DFT results

compound, symmetry, system, functional, remark, residual resistivity [μΩ cm], residual resistivity per defect concentration [μΩ cm per % of sites]
nickel monoaluminide, Pm-3m, "Si randomly substituted for Al, 11.8 defects per 100 lattice sites, i.e. 24% of the Al sublattice, static lattice, directionally averaged", r2SCAN + Kubo-Greenwood on PBEsol geometries, -, 7.8, 0.66
iridium, Fm-3m, "Rh randomly substituted for Ir, c = 25.0/100 per lattice site, no phonons, direction-averaged", LDA + Kubo-Greenwood on PBEsol geometries, "spin-orbit coupling, which is left out, would probably raise it", 3.1, 0.12
zirconium disilicide, Cmcm, "F randomly substituted for Si, 5.9 defects per 100 lattice sites, i.e. 9% of the Si sublattice, static lattice, directionally averaged", LDA + Kubo-Greenwood on PBEsol geometries, many defects may have changed form on relaxing, 215, 37
scandium trialuminide, Pm-3m, "Ge randomly substituted for Al, 2.9 defects per 100 lattice sites, i.e. 4% of the Al sublattice, static lattice, directionally averaged", LDA + Kubo-Greenwood on PBEsol geometries, "over 15% unsure, as the sampled cells differ; the extrapolation to zero broadening is over 20% unsure", 5.7, 2.0